Computed values

Calculations on In₅As₃Se₃ [Cm] with r2SCAN+rVV10 yield a mean atomic volume of 28.6 Å³ per atom.
With r2SCAN, against HSE06's band edges, we obtain for a vanadium atom occupying a zinc lattice site in Zn₃BeSe₄ [P4̄3m] a donor transition level below the conduction band minimum of 1.56 eV and a depth of the deepest energy level introduced by vanadium of 1.42 eV.
Calculations on paratellurite (tellurium dioxide) with r2SCAN+rVV10 yield a magnetic moment of 0.00 μB/atom.
Calculations on Ba₃Te₂Cl [I4/mmm] with r2SCAN+rVV10 yield a theoretical density of 4.90 g/cm^3, a formation energy with respect to competing phases of 54 meV atom⁻¹, an E_coh per atom of 4.28 eV atom⁻¹ and a Fermi-level density of states of 0.39 per eV per atom.
Calculations on the (1 0 2) facet of BiCuOTe (bismuth copper oxytelluride) [P4/nmm] with the study of adsorption in BEEF-vdW (on RPBE's structures) yield a BEEF-vdW ensemble spread of the H* binding energy of 0.10 eV, a BEEF-vdW uncertainty in the adsorption energy of CH₃ of 0.15 eV and a standard deviation of E_ads(H) − E_ads(CH₃) over the BEEF-vdW ensemble of 0.15 eV.
Calculations on YIrCd₂(0 1 0) [Cmcm] with r²SCAN (remark: on (010), next to Cd, Ir and Y) yield a r2SCAN N₂* dissociation barrier of 1.38 eV, an Ea(N₂(g) dissociative adsorption, r2SCAN) of 1.02 eV, a final-state energy for N₂ dissociation onto adjacent sites (r2SCAN) of 0.21 eV and a r2SCAN saddle-point energy for N₂ dissociation of 1.023 eV.
Calculations on BiSnO₂Br [I4mm] (scheme: MBD-FI, parts: layers) with HSE06+TS (on r2SCAN+rVV10's structures) yield a HSE06+TS exfoliation energy of 23.0 meV/Å^2.
With r²SCAN, we obtain for Ti₃TaAl₂C₂ [P3m1] a surface energy of the most stable facet and termination of 2.53 J/m2.
Calculations on Rb₄ZrSe₄ [P4₂/nmc] with r2SCAN+rVV10 yield a ΔEf of -1.51 eV atom⁻¹.
With r2SCAN+rVV10, we obtain for NdFe₄P₁₂ [Im3̄] (remark: 4f levels left out) a computed energy gap of 0.00 eV.
Calculations on a silver interstitial defect in GeSiO₄ [P3₁21] with the study of a defect (r2SCAN, against HSE06's band edges) yield an energy of formation of the defect with the Fermi energy at the gap centre, in the growth limit that favours it of 1.80 eV and an energy to form the interstitial from its elemental reservoir at a mid-gap Fermi level of 1.80 eV.
With r2SCAN+rVV10, we obtain for Y₂CoRu₃ [R3̄m] a theoretical density of 8.81 g/cm^3, a formation energy with respect to competing phases of 11 meV atom⁻¹, an E_coh per atom of 5.88 eV atom⁻¹ and a Fermi-level density of states of 0.66 per eV per atom.